Computed values

[optB88-vdW//rev-vdW-DF2] bond-breaking step that turns adsorbed COOH into adsorbed CO2 plus hydrogen adatom on Al/Sc-terminated Al3Sc(111) (remark: not checked against measurements): reaction energy with each species adsorbed separately = -0.96 eV